* amorphous SiO2 with 4.1 OH per nm², etch step (*O)2SiF2 + HF(g) + H2O(g) → (*O)SiF3 + *OH + H2O(g) (HF breaking the Si-O back bond, with H2O as the proton's relay; once the site has reacted with 1 HF), at a site where one Si atom starts bonded to F at 1.57, F at 1.57, O at 1.61, O at 1.61 Å, 1.45 nm² cell: ωB97M-V//r2SCAN+rVV10 (remark: not checked against measurements; one patch of a glass that a learned potential made; one site of one small amorphous model; the surface is metastable, as it has a lower form) co-adsorption energy of both molecules before reaction (negative if bound) -1.25 eV, reaction energy (from the separated reactants to the separated products) -0.58 eV, reaction energy (from the separated reactants to the adsorbed products, before desorption) -1.31 eV, desorption energy of the gaseous product 0.73 eV